[GGA-PBEsol] α-cristobalite SiO2(101) surface with 4.9 single silanol groups per nm², band of the Hf-O stretch of OH bonded to Hf (one mode per cell) at the reacting site after the step O-Hf(NEtMe)(OH)2* + H2O → O-Hf(OH)3* + HNEtMe (earlier: Hf(NEtMe)4 binds at O-H and loses NEtMe as HNEtMe, then H2O replaces the grafted group's NEtMe with OH, releasing HNEtMe (twice)), computational cell 1.6 nm² in area (remark: not checked against measurements; the product may have lower forms; rough, from few k-points): infrared band strength per cell, summed over the two in-plane axes = 180 km/mol
[rev-vdW-DF2] clean Mo(110) surface, band of the umbrella of CH3 bonded to Al (one mode per cell) at the reacting site after the step AlMe2(OiPr) → AlMe(OiPr)* + Me*, computational cell 1.1 nm² in area (remark: not checked against measurements; the product may have lower forms): IR band intensity per simulation cell (electric field along the surface normal) = 5.8 km/mol
[r2SCAN+rVV10] a-InGaZnO4 (6.9 OH/nm²), band of the Hf-O stretch of OH bonded to Hf and In (one mode per cell) at the reacting site before the step O-HfCl3* + H2O → O-HfCl2(OH)* + HCl (earlier: HfCl4 binds at O-H and loses Cl as HCl), computational cell 1.2 nm² in area (remark: not checked against measurements; one small patch, and a learned potential made the glass; other bonds also changed, which the equation doesn't show): IR band intensity per simulation cell (electric field along the surface normal) = 1.3 km/mol
[rev-vdW-DF2] (0001)-oriented α-Al2O3 with a hydroxylated surface (15.3 bridging OH sites/nm²), band of the antisymmetric C-H stretch of CH3 bonded to Al (10 modes per cell) at the reacting site after the step O-SiMe3* + Al2Me6 → O-Al2Me5* + SiMe4 (earlier: SiMe3(NMe2) binds at O-H and loses NMe2 as HNMe2), computational cell 1.4 nm² in area (remark: not checked against measurements; the product may have lower forms): IR band intensity per simulation cell (electric field along the surface normal) = 29 km/mol
[rev-vdW-DF2] Ru(0001) + 1/4 ML O (hcp hollows, 2×2), band of the torsion of CH3 bonded to C (mixed with the motion of the slab's own bonds; one mode per cell) at the reacting site after the step ZnEt2 → ZnEt* + Et*, computational cell 1.0 nm² in area (remark: not checked against measurements; the product may have lower forms): IR band intensity per simulation cell (electric field along the surface normal) = 0.6 km/mol
[r2SCAN+rVV10] H-covered Si(001)-2×1, band of the Ge-B stretch of BH2 bonded to two Ge (mixed with the skeletal bend at GeH bonded to B, Ge and two Si; the higher in wavenumber of 2 such; one mode per cell) at the reacting site after the step BH3(g) + H* → BH2* + H2(g) (at a surface Ge atom next to Ge), 2.4 nm² cell (remark: not checked against measurements; the product may have lower forms): IR band intensity per simulation cell (electric field along the surface normal) = 0.3 km/mol
[r2SCAN+rVV10] (-111) facet of monoclinic HfO2 hydroxylated to 2.3 terminal and 2.3 bridging OH sites per nm², band of the torsion of OH bonded to Hf (one mode per cell) at the reacting site before the step O-H* + O-MoO2Cl* → (O)2MoO2* + HCl (earlier: MoO2Cl2 binds at O-H and loses Cl as HCl), computational cell 1.3 nm² in area (remark: not checked against measurements; other bonds also changed, which the equation doesn't show): IR band intensity per simulation cell (electric field along the surface normal) = 31 km/mol
[rev-vdW-DF2] clean Rh(111) surface, band of the antisymmetric deformation of CH3 bonded to two Rh (the higher in wavenumber of 2 such; one mode per cell) at the reacting site before the step Me* + H* → CH4 (earlier: CH4 dissociates at a bond to H), computational cell 1.0 nm² in area (remark: not checked against measurements): IR band intensity per simulation cell (electric field along the surface normal) = 0.0 km/mol
[GGA-PBEsol] adsorbate-free Ge(100) with tilted dimers in a p(2×2) arrangement, band of the antisymmetric C-H stretch of CH3 bonded to N (2 modes per cell) at the reacting site after the step SiMe3(NMe2) → SiMe3* + NMe2*, computational cell 1.3 nm² in area (remark: not checked against measurements; the product may have lower forms): IR band intensity per simulation cell (electric field along the surface normal) = 7.3 km/mol
[GGA-PBEsol] bare (0001) surface of hexagonal La2O3, band of the antisymmetric Mo-O stretch of O bonded to La and Mo (2 modes per cell) at the reacting site after the step MoO2Cl2 → MoO2Cl* + Cl*, computational cell 1.2 nm² in area (remark: not checked against measurements; the product may have lower forms; rough, from few k-points): infrared band strength per cell, summed over the two in-plane axes = 1300 km/mol
[GGA-PBEsol] β-Si3N4(0001) surface terminated with 6.0 NH2 and 6.0 NH per nm², band of the antisymmetric N-H stretch of weakly hydrogen-bonded NH2 bonded to Si (5 modes per cell) at the reacting site before the step N-MoF5* + N2H4 → N-MoF4(NHNH2)* + HF (earlier: MoF6 binds at N-H and loses F as HF; one surface proton had also moved), computational cell 1.5 nm² in area (remark: not checked against measurements; rough, from few k-points): infrared band strength per cell, summed over the two in-plane axes = 480 km/mol
[r2SCAN+rVV10] clean Ir(111) surface, band of the skeletal bend at C bonded to Co, Ir and O (mixed with the Ir-C stretch of C bonded to Co, Ir and O; skeletal bend at Co bonded to six C and three Ir; the highest in wavenumber of 3 such; one mode per cell) at the reacting site after the step CoCp(CO)2 → Co(C5H5)(CO)* + CO*, computational cell 1.0 nm² in area (remark: not checked against measurements; the product may have lower forms): IR band intensity per simulation cell (electric field along the surface normal) = 9.5 km/mol